[r2SCAN+U] Zn3NiO4 (Pm-3m): average volume per atom = 9.6 Å³/atom
[r2SCAN meta-GGA] ScOs2B2 (Fddd): mass per unit volume = 10.81 g/cc, E_hull (compound itself excluded from the hull) = 139 meV atom⁻¹, cohesive energy per atom = 6.98 eV atom⁻¹, DOS at the Fermi level = 0.28 per eV per atom
[r2SCAN meta-GGA] LuNiGa (P-62m): average volume per atom = 16.7 Å³/atom
[DFT (PBE)] Gd2O3 (R-3c): mass per unit volume = 7.74 g/cc, E_hull (compound itself excluded from the hull) = 52 meV atom⁻¹, cohesive energy per atom = 6.76 eV atom⁻¹; vs lab value: Gd2O3 (Ia-3): density 7630 kg/m³
[r2SCAN+U] MoI3 (P6_3/mcm): max. atomic moment = 2.50 Bohr magnetons, volume magnetization μ_0M = 0.00 T, magnetic energy difference ΔE = E_other − E_FM (lowest-energy other order) = -75.2 meV per magnetic atom
[r2SCAN+rVV10] Ag3FeCl6 (C2/m): max. atomic moment = 3.91 Bohr magnetons, volume magnetization μ_0M = 0.00 T, magnetic energy difference ΔE = E_other − E_FM (lowest-energy other order) = -23 meV per magnetic atom
[HSE06+D3] CsWOF5 (Imm2): calculated minimum direct energy gap = 6.26 eV, mass per unit volume = 3.77 g/cc, E_hull (compound itself excluded from the hull) = 63 meV atom⁻¹
[r2SCAN meta-GGA] K2NpF6 (P-62m): ΔH_f = -3.65 eV atom⁻¹
[r2SCAN meta-GGA] Cr2NiB2 (Immm): mass per unit volume = 6.74 g/cc, E_hull (compound itself excluded from the hull) = 2 meV atom⁻¹, cohesive energy per atom = 5.15 eV atom⁻¹
[r2SCAN meta-GGA] Sr2CaCd (P4/mmm): mass per unit volume = 3.30 g/cc, cohesive energy per atom = 1.86 eV atom⁻¹, DOS at the Fermi level = 1.01 per eV per atom
[r2SCAN meta-GGA] Ca2Ag3Bi3S8 (R-3m): average volume per atom = 22.6 Å³/atom
[PBEsol+DMFT at 600 K, paramagnetic] Sr2MnO3(OH) (P2_1), double counting: following, kelvin: 600: DMFT gap in the paramagnetic phase = 1.3 eV, maximum persistent local magnetic moment along one axis in the paramagnetic state (DMFT) = 3.8 Bohr magnetons, largest equal-time local moment along one axis in DMFT = 3.92 Bohr magnetons
[r2SCAN+U] BaWF6 (C2/m): calculated VBM–CBM gap = 2.44 eV
[r2SCANh] Li4BaS3 (I-42m): average volume per atom = 21.3 Å³/atom
[HSE06 hybrid DFT] Rb2CuFeCl6 (I4/mmm): max. atomic moment = 4.06 Bohr magnetons, volume magnetization μ_0M = 0.00 T, magnetic energy difference ΔE = E_other − E_FM (lowest-energy other order) = -63 meV per magnetic atom
[r2SCAN meta-GGA] LiAl2SiBr11 (P1): mass per unit volume = 2.86 g/cc, cohesive energy per atom = 3.08 eV atom⁻¹
[r2SCAN+rVV10] BaAu2SiSe4 (I222): ΔH_f = -0.84 eV atom⁻¹
[r2SCAN meta-GGA] Os3Al5 (P4/mmm): average volume per atom = 13.7 Å³/atom
[r2SCAN meta-GGA] LuHf2TaO8 (P1): mass per unit volume = 10.40 g/cc, cohesive energy per atom = 7.59 eV atom⁻¹
[r2SCAN meta-GGA] LiCeOsSi2 (P4/nmm): net magnetization = 0.16 Bohr magnetons per atom
[r2SCAN meta-GGA] MnTlAs (P4/nmm): average volume per atom = 24.6 Å³/atom
[DFT (PBEsol)] B-Ho2O3: ΔH_f = -3.66 eV atom⁻¹; vs lab value: Ho2O3 (C-type, Ia-3): formation enthalpy -1881 kJ/mol
[r2SCAN meta-GGA] Zr3PdPt2Sn3 (P3m1): calculated VBM–CBM gap = 0.92 eV
[DFT (PBE)] Sc2Hf5O13 (P1): ΔH_f = -3.42 eV atom⁻¹
[vdW-DF-cx] Sb2OSe2 (C2/m): ΔH_f = -0.61 eV atom⁻¹
[r2SCAN meta-GGA] SrIr2Ga3 (P6/mmm): ΔH_f = -0.48 eV atom⁻¹
[r2SCAN meta-GGA] Ti2FeNiSb2 (P-4m2): average volume per atom = 16.9 Å³/atom
[HSEsol] ordered Mg0.75Zn0.25Se (I-42m): calculated VBM–CBM gap = 3.23 eV
[r2SCAN+rVV10] Tl2Ag2TeS (Pm): ΔH_f = -0.24 eV atom⁻¹
[DFT (PBE)] Mn2AlB2 MAB phase (Cmmm): net magnetization = 0.00 Bohr magnetons per atom
[DFT (PBE)] SrCaLu2O5 (Cmcm): ΔH_f = -3.21 eV atom⁻¹
[HSE06 hybrid DFT] ordered In1.5Al0.5F3 (Immm): calculated minimum direct energy gap = 3.95 eV